Calculated properties

[r2SCAN+rVV10] Mg4CdS5 (I4/m): net magnetic moment μ = 0.00 Bohr magnetons per atom
[r²SCAN] perovskite sodium magnesium hydride: net magnetic moment μ = 0.00 Bohr magnetons per atom
[r²SCAN] orthorhombic Zn2Ru5Se10S2 (Pca2_1, #29): net magnetic moment μ = 0.00 Bohr magnetons per atom
[r²SCAN] hexagonal PaHO2 (P6_3/mmc, #194): net magnetic moment μ = 0.00 Bohr magnetons per atom
[r2SCAN+U] monoclinic La2NiTcO6 (P2_1/c, #14): net magnetic moment μ = 0.00 Bohr magnetons per atom
[r2SCAN+U] rhombohedral RbAgNi2F6 (R32, #155): net magnetic moment μ = 0.00 Bohr magnetons per atom
[r2SCAN+rVV10] tetragonal PbICl (lead chloride iodide) (P4/nmm, #129): net magnetic moment μ = 0.00 Bohr magnetons per atom
[r2SCAN+rVV10] trigonal AuSbTe (P-3m1, #164): net magnetic moment μ = 0.00 Bohr magnetons per atom
[r²SCAN] Li6NiN3 (Cmcm): net magnetic moment μ = 0.00 Bohr magnetons per atom
[r²SCAN] tetragonal CrMnSb (P4_2/mmc, #131): net magnetic moment μ = 0.00 Bohr magnetons per atom
[r²SCAN] K2TcOF4 (P4/mmm): net magnetic moment μ = 0.00 Bohr magnetons per atom
[r²SCAN] Sr2CuMnO6 (Fm-3m): net magnetic moment μ = 0.60 Bohr magnetons per atom
[r²SCAN] tetragonal PbGeO4 (I4_1/a, #88): net magnetic moment μ = 0.00 Bohr magnetons per atom
[GGA-PBE] orthorhombic K2Be3S4 (C222, #21): net magnetic moment μ = 0.00 Bohr magnetons per atom
[r2SCAN+rVV10] tetragonal BiF5 (bismuth pentafluoride) (P4/nbm, #125): net magnetic moment μ = 0.00 Bohr magnetons per atom
[r²SCAN] tetragonal ordered K0.5Li0.5F (I-42d, #122): net magnetic moment μ = 0.00 Bohr magnetons per atom
[GGA-PBE] tetragonal KPb2F5 (I4/mcm, #140): net magnetic moment μ = 0.00 Bohr magnetons per atom
[r2SCAN+rVV10] orthorhombic Rb2MgAu4Te4 (C222, #21): net magnetic moment μ = 0.00 Bohr magnetons per atom
[r²SCAN] tetragonal ScReSn4 (I4/mcm, #140): net magnetic moment μ = 0.00 Bohr magnetons per atom
[r2SCAN+rVV10] La2GeI2 (R-3m): net magnetic moment μ = 0.00 Bohr magnetons per atom
[GGA-PBE] triclinic Hf4Nb2O13 (P-1, #2): net magnetic moment μ = 0.00 Bohr magnetons per atom
[r²SCAN] monoclinic KSb(PO4)2 (C2/m, #12): net magnetic moment μ = 0.00 Bohr magnetons per atom
[r²SCAN] monoclinic BaCuFeSe3 (C2/m, #12): net magnetic moment μ = 0.00 Bohr magnetons per atom
[r²SCAN] SrEuTh2P4 (I-4m2) (remark: the magnetic order is undecided): net magnetic moment μ = 0.00 Bohr magnetons per atom
[r2SCAN+rVV10] ZrCl (P-3m1) (remark: the magnetic order is undecided): net magnetic moment μ = 0.07 Bohr magnetons per atom
[r2SCAN+U] triclinic NiFeO(AsO4) (P-1, #2): net magnetic moment μ = 0.12 Bohr magnetons per atom
[r²SCAN] tetragonal Sc2RuCd (P4/mmm, #123): net magnetic moment μ = 0.00 Bohr magnetons per atom
[r²SCAN] trigonal Lu2Zr2N (P-3m1, #164): net magnetic moment μ = 0.21 Bohr magnetons per atom
[r2SCAN+rVV10] Ba2InBr5 (I4/mcm): net magnetic moment μ = 0.00 Bohr magnetons per atom
[r2SCAN+rVV10] monoclinic KInBr2 (P2_1/m, #11): net magnetic moment μ = 0.00 Bohr magnetons per atom
[PBE0] elpasolite Cs2NaBiF6 (Fm-3m): net magnetic moment μ = 0.00 Bohr magnetons per atom
[r²SCAN] Ba2HgWO6 (Fm-3m): net magnetic moment μ = 0.00 Bohr magnetons per atom